Ga6CuPd5 in Cmmm, No. 65 by DFT-r2SCAN -> density of states within about 0.4 eV of the Fermi level 0.289 states/eV per atom
AlZn2Au4Sc in R-3m, No. 166, neutral Al antisite on the Sc site (Al_Sc), 32 atoms/cell by DFT-r2SCAN -> density of states within about 0.4 eV of the Fermi level 0.318 states/eV per atom
A15 PtNb3, Zn substitutional on Pt (Zn_Pt), site fraction 1/8 by DFT-PBEsol -> density of states within about 0.4 eV of the Fermi level 1.017 states/eV per atom
Sn3SiGe in Imma, No. 74 by DFT-r2SCAN -> density of states within about 0.4 eV of the Fermi level 0.088 states/eV per atom, shear modulus (Hill average) 32.94 GPa, Young's modulus (Hill average) 82.08 GPa, energy of mixing from Sn3Si2 and Sn3Ge2 in the Imma structure 3.822 meV/atom, Poisson's ratio (Hill average) 0.246, Vickers hardness (empirical estimate) 4.974 GPa
Cr2GaSe4 in Fd-3m, neutral Ar interstitial, 28-atom cell by vdW-DF2 -> density of states within about 0.4 eV of the Fermi level 0.298 states/eV per atom, spin polarisation near the Fermi level 9.01 %, net spin moment of the cell 24.36 μB, largest spin moment on one atom 3.024 μB
Au in Im-3m, No. 229 by r²SCAN+SOC -> density of states within about 0.4 eV of the Fermi level 0.278 states/eV per atom
Al3Cu2Rh in P4/mmm, No. 123, Si substitutional on Al (Si_Al) (next to 6 Al, 4 Cu and 4 Rh), site fraction 1/12 by optB86b-vdW -> density of states within about 0.4 eV of the Fermi level 0.336 states/eV per atom
AlAg2Y3 in P4/mmm, No. 123 by DFT-r2SCAN -> density of states within about 0.4 eV of the Fermi level 0.618 states/eV per atom
Fe3Sn in P63/mmc, Zn substituting for Sn, 1 in 6 by vdW-DF2 -> density of states within about 0.4 eV of the Fermi level 0.636 states/eV per atom, spin polarisation near the Fermi level -22.69 %, net spin moment of the cell 39.95 μB, largest spin moment on one atom 2.297 μB
TaNbCN in P3m1, neutral Nb vacancy (site 3 of 3), 48-atom cell by rev-vdW-DF2 -> density of states within about 0.4 eV of the Fermi level 0.350 states/eV per atom
Al3GaCo4 in Pmmm, No. 47, Ge substitutional on Al (Ge_Al) (site 2 of 2), site fraction 1/12 by rev-vdW-DF2 -> density of states within about 0.4 eV of the Fermi level 0.593 states/eV per atom
Ti3Mo2C5 in C2/m by r²SCAN+SOC -> density of states within about 0.4 eV of the Fermi level 0.363 states/eV per atom